r2SCAN+rVV10 run on KNiH3 (Pm-3m) finished: net magnetic moment μ = 0.00 μB per atom